Simulation summary

At the r2SCAN+rVV10 level, a 6-layer stack of BN in Ab Bc Ab Bc Ca Bc stacking (registry given bottom first, anions in caps) (remark: not checked against measurements) shows an interlayer E$_{bind}$ (per interface) of 21.71 meV Å⁻².
At the rev-vdW-DF2 level, 5L-WS$_{2}$, AbA CaC AbA CaC AcA stacked (registry given bottom first, anions in caps) (remark: not checked against measurements; this method probably binds layers somewhat too strongly) shows an interlayer E$_{bind}$ (per interface) of 22.62 meV Å⁻².
According to r2SCAN+rVV10, an AbA–BcB–CaC–BcB–CaC–BcB-stacked 6-layer WSe$_{2}$ slab (registry given bottom first, anions in caps) (remark: not checked against measurements) has an interlayer E$_{bind}$ (per interface) of 21.93 meV Å⁻².